DFT results

When a free-standing (-111) film of 8 cation layers cut from monoclinic (P21/c) HfO2 (bare) is calculated with one-shot HSE06 on r²SCAN+rVV10 orbitals and geometries (remark: this method missed its lab check; the k-mesh can miss a band edge), the IP (bulk VBM, average of both sides) is 8.03 eV.

We ran HSE06 on r²SCAN+rVV10 geometries on polar Pca2₁ HfO<sub>2</sub> containing Sr on 3.12% of cation sites together with compensating O-site vacancies on 1.56% of O sites (ε = +2% (biaxial), (111) film, Hf<sub>31</sub>SrO<sub>63</sub> SQS supercell, uniform P reversal, spacer and polar layers trading places) (remark: another path to the same state is lower) and found that its computed bandgap energy (at the transition state) is 5.43 eV.

We ran GGA-PBEsol on Hg<sub>3</sub>NbF<sub>6</sub> (P-31m, #162) (r2SCAN-optimized geometry) (remark: without dispersion, so weakly bound layers or chains may lie too far apart) and found that its Fermi velocity averaged over the Fermi surface is 15.7 ×10⁵ m/s.

We ran HSE on La<sub>3</sub>Pd<sub>4</sub> (R-3, #148) (r2SCAN-optimized geometry) and found that its ρ₀λ product along a (constant mean free path approximation) is 33.8 ×10⁻¹⁶ Ω m², its ρ₀λ product along c (constant mean free path approximation) is 17.4 ×10⁻¹⁶ Ω m² and its ρλ (constant λ, from direction-averaged σ) is 25.7 ×10⁻¹⁶ Ω m².

When zinc in an interstitial position (Zn<sub>i</sub>) in diamond cubic silicon (charge +1, spin 1/2, about Td symmetry, nucleus: Si with 4 Si at 2.35 to 2.36 Å, 4.83 Å from the atom with the most spin, mean of 4 alike) is calculated with DD-PBE0 on HSE06 geometries (remark: probably depends on the cell's size; the isotropic part lacks core polarization), the ²⁹Si a<sub>iso</sub> is -61.2 MHz and the silicon-29 dipolar hyperfine coupling constant (A∥ − A<sub>iso</sub>)/2 is -4.82 MHz.

When non-polar orthorhombic (Pbcn) HfO2 with Al on 6.25% of the cation sites and compensating vacancies on 1.56% of the O sites (clamped to the polar phase's (111) plane at +3% biaxial strain, in its own lowest orientation, one quasi-random Hf30Al2O63 cell) is calculated with HSE06 on r²SCAN+rVV10 geometries (remark: not checked against measurements), the computed bandgap energy (counting any defect levels) is 5.61 eV.

We ran r²SCAN+rVV10 on the reaction Cl* + H* → HCl(g) (recombinative desorption) at neighbouring atoms of two dimers in one row (Si-Cl and Si-H) on otherwise clean Si(001)-2×1 in which the first atom's dimer partner is one P atom (2.36 nm² surface cell) and found that its ZPE correction to the reaction energy, with separated products as the final state is -0.08 eV.

We ran PBEsol ΔSCF on r²SCAN+rVV10 geometries on an N atom (bonded to 2 H and C, and to Zn of the surface; donating an H bond to O) of intact adsorbed aniline on bare a-InGaZnO<sub>4</sub> (adsorbed at an areal density of 0.86/nm²) (remark: not checked against measurements; one small patch, and a learned potential made the glass) and found that its N 1s photoemission binding-energy shift ΔE<sub>b</sub> from the N site bonded to 2 H and C in an isolated aniline molecule is 1.04 eV.

When the gas-phase ion-pair formation e⁻ + MoO2(OiPr) → MoO2⁻ + OiPr⁺ (rearranged) + e⁻ is calculated with ωB97M-V//ωB97X-D3(BJ) (remark: not checked against measurements), the thermodynamic threshold (T = 0 K) is 7.98 eV.

When w-CuBr with a 180° domain wall on (10-10) (zigzag inversion domain boundary IDB*) is calculated with r²SCAN+rVV10 (remark: not checked against measurements; a lower form on the path isn't counted), the domain wall energy per unit area is -34.2 mJ/m², the domain-wall motion barrier per unit wall area is 86.1 mJ/m² and the field for barrierless sideways motion of the domain wall as a whole at T = 0 K is 25 MV/cm.

We ran RPBE//rev-vdW-DF2 on RhH(PF3)3 adsorbed on Si-terminated MnP-type RhSi(011) (axes b < a < c) (remark: the same calculation in rev-vdW-DF2 missed its lab check) and found that its formation energy w.r.t. Rh(s) + HF(g) + PH<sub>3</sub>(g) + H<sub>2</sub>(g) is -5.19 eV.

We ran RPBE on a 3-atom Pt cluster on bare tetragonal W2N(001), of the β-Mo2N type (unreacted with the surface) (remark: the same calculation in r2SCAN+rVV10 missed its lab check; a much lower form may have been missed; rests on an intact structure that is metastable against reacting with the surface; the surface is metastable, as it has a lower form; the flat form isn't level) and found that its energy of the heaped or upright form less the flat-lying form is 3.13 eV.

When wurtzite AlN co-doped with Zn (16.7% of cation sites) and Ti (16.7% of cation sites) (σ = 0, Al<sub>32</sub>Zn<sub>8</sub>Ti<sub>8</sub>N<sub>48</sub> SQS (one configuration), lowest path found for P reversal of 48 f.u., no constraint on the path) is calculated with HSE06 on r²SCAN+rVV10 geometries, the computed bandgap energy (at the transition state) is 2.03 eV.

When MoCl<sub>5</sub>(ads) → MoCl<sub>4</sub>(ads) + Cl(ads) on Mo(110) at a Cl precoverage of 5.3 nm⁻² (surface cell area 1.12 nm²) is calculated with r²SCAN+rVV10//rev-vdW-DF2 (remark: the same calculation in rev-vdW-DF2 missed its lab check on clean surfaces' barriers; the layer rearranges into a higher form than its reference, and a lower one may exist; the barrier may be too low, as DFT didn't follow the whole path), the TS energy vs. gas-phase reactant is -4.71 eV.

When an O atom (bonded to 1 In, 2 Ga and 1 Zn at 1.94 to 2.19 Å) in amorphous In-Ga-Zn oxide (In:Ga:Zn = 3:1:2) (defect-free, quenched sample 2) is calculated with r²SCAN with semicore states (remark: such values missed their lab check; a learned potential made the glass), the C_Q(¹⁷O) is -3.20 MHz.

When the gas-phase reaction WCl5 + cyclo[OSiH2OSiH2] → W(OSiH2OSiH2Cl)Cl4 (second reactant: a molecular model of a siloxane ring of two Si; surface modeled: silica) is calculated with PW6B95-D3(BJ)//ωB97X-D3(BJ) (remark: not checked against measurements; strong spin-orbit coupling is left out), the enthalpy change of the reaction at 298 K is -156.6 kJ mol⁻¹.

We ran transition-state theory on rev-vdW-DF2//r²SCAN+rVV10 on Mo(CO)6 adsorbed on a full inhibitor layer of butyl(dimethylamino)dimethylsilane (bound by SiMe2(nBu)(NMe2) → SiC8H20N* + ½ H2; 2.0 per nm²), less one molecule per cell, on pristine W(110) (A = 1.48 nm², P = 10 Pa) (remark: not checked against measurements; its electronic state is in doubt; with estimated vibrations) and found that its log10 of the fractional coverage of physisorbed or chemisorbed intact molecules in equilibrium with the gas at 250 °C, not counting reactions is -8.6.

When the gas-phase dissociation RuF2Cl⁺ → RuFCl⁺ + F is calculated with ωB97M-V//ωB97X-D3(BJ) (remark: not checked against measurements; a ground state's spin is unsure), the dissociation energy (T = 0 K) is 3.00 eV.

When a nitrogen vacancy defect neighboring an iron dopant on a gallium site (Vac<sub>N</sub>–Fe<sub>Ga</sub>) in hexagonal gallium nitride (charge +2, spin 2, about Cs symmetry, nucleus: Fe with 3 N at 1.93 Å, part of the defect and with the most spin) is calculated with PBEsol on HSE06 geometries, the Voronoi atomic spin population ρ is 3.512 electrons.

We ran r²SCAN+rVV10 on the band of the Si-N stretch of NH2 bonded to Si (mixed with the motion of the slab's own bonds; wag of NH2 bonded to Si; 6 modes per cell) on amorphous Si3N4 with 4.3 NH2 and 4.3 NH per nm² (1.2 nm² cell) (remark: such values missed their lab check in r2SCAN+rVV10; one small patch, and a learned potential made the glass) and found that its mean harmonic wavenumber weighted by IR intensity is 805 1/cm and its harmonic frequency with H replaced by D is 743 1/cm.

We ran r²SCAN + spin-orbit coupling + Boltzmann transport with a constant mean free path on Pt<sub>5</sub>CdAs (P4/mmm, #123) (r2SCAN-optimized geometry) (remark: not checked against measurements) and found that its [ρ(B) − ρ(0)]/ρ(0) (orbital, B ⊥ J, mean of three axes, Bλ = 100 T nm) is 1.3 %, its [ρ(B) − ρ(0)]/ρ(0) (orbital, B ⊥ J, mean of three axes, Bλ = 1000 T nm) is 34 %, its orbital magnetoresistance with field parallel to current (average of three axes, B times mean free path = 100 T nm) is 0.39 % and its orbital magnetoresistance with field parallel to current (average of three axes, B times mean free path = 1000 T nm) is 12 %.

When ZrO<sub>2</sub> in the polar orthorhombic Pca2_1 structure with Al replacing 12.5% and Ti replacing 6.25% of the cations, charge-balanced by vacancies on 3.12% of the O sites (stress-free, one Zr<sub>26</sub>Al<sub>4</sub>Ti<sub>2</sub>O<sub>62</sub> SQS, monodomain, 1 = long axis, 3 = polarization direction with fluorite as the nonpolar reference) is calculated with DFT-LDA (remark: not checked against measurements; uncertain, as one strain is very soft), the piezoelectric strain constant d<sub>33</sub> is -5.4 pm/V, the piezoelectric strain constant d<sub>31</sub> is -1.8 pm/V, the piezoelectric strain constant d<sub>32</sub> is -1.7 pm/V, the piezoelectric strain constant d<sub>15</sub> is -3.5 pm/V and the piezoelectric strain constant d<sub>24</sub> is 7.8 pm/V.

When the cleavage of the Nb–O bond by H2O2 (O–O bond retained) in water for the NbO(OH)2-ONbO(OH)2 cluster model of Nb2O5 (3 additional explicit waters, etchant concentration 1 mol/L, via initial coordination of the entering group to the metal) is calculated with ωB97M-V/C-PCM//B3LYP-D4 (remark: this method missed its lab check; the metal has fewer neighbors than in many solids, so may react far more easily than its film; the metal may hold too few waters; ωB97M-V's barriers on metals are below measured ones; forms with a further bridge, which can be much lower, were left out), the overall free-energy barrier ΔG‡ (25 °C, largest climb from the reactants or any earlier minimum) is 8.5 kJ mol⁻¹ and the log10 of the pseudo-first-order Eyring rate constant per bond in s⁻¹ at 25 °C and 1 mol/L etchant is 11.3.

We ran rev-vdW-DF2//r²SCAN+rVV10 on the reaction As2(g) → As2* (adsorption of a growth species) on clean Si(001)-2×1, with its top layer of As (2.36 nm² cell) (remark: not checked against measurements; includes a rearrangement of the surface) and found that its energy of adsorption (negative when energetically favourable) is -0.52 eV.